First-principles data

At the DFT-HSE06 level, MnPdCl6 (R-3) shows a largest atomic magnetic moment of 4.46 μ_B, a magnetization of 0.00 T and a lowest energy among non-FM spin configurations, referenced to FM of -10 meV per magnetic atom.

According to DFT-r2SCAN, LaPtAu (P-62m) has an incompressibility of 102 GPa.

At the r2SCAN+rVV10 level, HgReCl6 (R3) shows a G of 7 GPa and an elastic modulus of 19 GPa.

According to r2SCAN+DMFT at 600 K with a fixed double counting, paramagnetic, Nb2Fe3Zn (P6_3/mmc) (double counting: fixed, bands: r2scan, kelvin: 600) has a charge gap of the paramagnetic DMFT solution of 0.0 eV, a maximum single-axis long-lived local moment of the paramagnetic phase from DMFT of 0.97 μ_B and a maximum DMFT instantaneous local moment √⟨m_z²⟩ of 1.98 μ_B.

At the r2SCAN+U level, ZnFeInO4 (P4_122) shows a net magnetic moment μ of 0.00 Bohr magnetons per atom.

According to DFT-r2SCAN, Ti2NiB3 (Cmcm) has a calculated density of 5.47 g/cc, a decomposition energy (negative if stable) of 25 meV/atom, an atomisation energy per atom of 6.35 eV atom⁻¹ and a N(EF) of 0.28 per eV per atom.

According to r2SCAN+U, cubic cobalt(II) oxide (Fm-3m) has a net magnetic moment μ of 0.00 Bohr magnetons per atom.

According to r2SCAN+rVV10, Sb2Si3S6 (I-43m) has an incompressibility of 33 GPa.